Formula	Space group	Case	Method	Remark	Result
molybdenum	Im3̄m, no. 229	P solute substituting for Mo at the edge dislocation with Burgers vector 1/2⟨111⟩, b = 1/2⟨111⟩, line direction ⟨112⟩, slip plane (110), defect spacing of 7.7 Å along the line	DFT (PBEsol)	the same calculation in r2SCAN missed its lab check in other metals	defect–dislocation interaction energy, with attraction counted as positive 1.60 eV
SiC	P63mc	B on C's site at the Si core of the basal 90° Shockley partial, 4H polytype, Burgers vector 1/3⟨1-100⟩, line along ⟨11-20⟩, glide plane (0001), core structure: glide set, with the double-period reconstruction, one defect per 12.3 Å of line	HSE06 on r²SCAN geometries	the same calculation in r2SCAN missed its lab check in Si	E_b to the dislocation (E_b > 0 attractive), E_F − E_VBM = 0.6 eV 2.69 eV; E_b to the dislocation (E_b > 0 attractive), E_F − E_VBM = 2.91 eV 0.97 eV